Calculated properties

Compound & Functional & Remark & Result \\
\hline
Cl atom transfer from adsorbed AlCl2I to the Al-terminated θ-CuAl2(001) surface, leaving AlClI* & rev-vdW-DF2 & - & Al-Cl distance in the transition state (breaking bond) 3.11 Å; magnitude of the transition state's imaginary frequency (rigid slab) 69 cm-1; net Bader charge on the adsorbate in the transition state -1.47 e; zero-point correction to the forward barrier -0.01 eV \\
the reaction AlCl4* → AlCl3* + Cl* on Al/Ir-terminated IrAl(110) & rev-vdW-DF2 & an earlier saddle may be higher & Al-Cl distance in the transition state (breaking bond) 3.00 Å; magnitude of the transition state's imaginary frequency (rigid slab) 74 cm-1; net Bader charge on the adsorbate in the transition state -0.62 e; zero-point correction to the forward barrier -0.03 eV \\
AlH3Cl(ads) → AlH3(ads) + Cl(ads) on the Cu(111) surface & rev-vdW-DF2 & - & Al-Cl distance in the transition state (breaking bond) 2.84 Å; magnitude of the transition state's imaginary frequency (rigid slab) 86 cm-1; net Bader charge on the adsorbate in the transition state -0.22 e; zero-point correction to the forward barrier -0.05 eV \\
AlCl* → Al* + Cl* on NiAl(110) (Al/Ni termination) & rev-vdW-DF2 & the saddle has no imaginary mode on a rigid slab & Al-Cl distance in the transition state (breaking bond) 3.38 Å; net Bader charge on the adsorbate in the transition state 0.01 e; zero-point correction to the forward barrier -0.02 eV \\
splitting of chemisorbed AlH3Cl into adsorbed AlH3 and a chlorine adatom on Al-terminated Al3Ta(110) & rev-vdW-DF2 & - & Al-Cl distance in the transition state (breaking bond) 2.50 Å; magnitude of the transition state's imaginary frequency (rigid slab) 191 cm-1; net Bader charge on the adsorbate in the transition state -1.42 e; zero-point correction to the forward barrier -0.02 eV \\
the reaction Al(CH3)Cl2* → Al(CH3)Cl* + Cl* on Mo(111) & rev-vdW-DF2 & - & Al-Cl distance in the transition state (breaking bond) 2.58 Å; magnitude of the transition state's imaginary frequency (rigid slab) 52 cm-1; net Bader charge on the adsorbate in the transition state -0.55 e; zero-point correction to the forward barrier 0.00 eV \\
reaction AlCpCl* → Al(Cp)* + Cl* on Al/Rh-terminated RhAl(110) & rev-vdW-DF2 & - & Al-Cl distance in the transition state (breaking bond) 2.56 Å; magnitude of the transition state's imaginary frequency (rigid slab) 54 cm-1; net Bader charge on the adsorbate in the transition state 0.27 e; zero-point correction to the forward barrier 0.02 eV \\
the reaction Al(N(CH3)2)2Cl* → Al(N(CH3)2)2* + Cl* on Al-terminated RuAl(100) & rev-vdW-DF2 & - & Al-Cl distance in the transition state (breaking bond) 3.69 Å; magnitude of the transition state's imaginary frequency (rigid slab) 57 cm-1; net Bader charge on the adsorbate in the transition state -0.68 e; zero-point correction to the forward barrier -0.04 eV \\